First-principles data

| crystal | symmetry | functional | bulk modulus [GPa] |
|---|---|---|---|
| Pd2SrSiSb | #107 | HSE | 87 |